DFT results

r²SCAN+rVV10 run on Ca-Hf codoped zincblende GaN with 25% and 25% of the cations replaced, respectively, stress-free, Ga₂₄Ca₁₂Hf₁₂N₄₈ SQS supercell, one configuration (remark: not checked against measurements) finished: a-axis lattice constant = 4.786 Å